Task: estimate the GGA-PBEsol result for the magnesium sulfide MgS (space group P4_2/mnm, No. 136).
Answer: formation enthalpy -1.4 eV/atom
Measurements on MgS (Fm-3m) find a formation enthalpy of -346 kJ/mol (298.15 K).

Task: estimate the HSE06 hybrid DFT result for triclinic IrTe2 (space group P-1, No. 2) (remark: doubtful: it includes the strain energy of another functional's geometry).
Answer: formation enthalpy -0.4 eV/atom

Task: estimate the PET-OMat-S (machine-learned potential) result for BeAg2GeS4 (space group I-4, No. 82).
Answer: formation enthalpy -0.4 eV/atom

Q: What does r2SCAN meta-GGA give for BaMg6Ag4 intermetallic (space group P-6m2, No. 187)?
A: The formation enthalpy is -0.2 eV/atom.